With r2SCAN meta-GGA, we obtain for MnRaO3 [P63/mmc] an E_form of -2.6 eV per atom.